First-principles data

When Hᵢ-Ba_Hf in m-hafnia (charge 0, spin 1/2, about C1 symmetry, nucleus: Hf with 7 O at 1.98 to 2.35 Å, 2.28 Å from the atom with the most spin) is calculated with HSE06 (remark: this charge is never the stable one; the isotropic part lacks core polarization), the principal component of A(¹⁷⁷Hf) with the smallest absolute value is -19.3 MHz, the ¹⁷⁷Hf principal hyperfine coupling constant (middle by magnitude) is -20.3 MHz and the ¹⁷⁷Hf HFC principal value Aii (greatest in magnitude) is -21.6 MHz.